{"compound": "AgMo", "space_group": "P4/nmm, #129", "method": "LDA", "density of states within about 0.2 eV of the Fermi energy [states/eV per atom]": 0.745}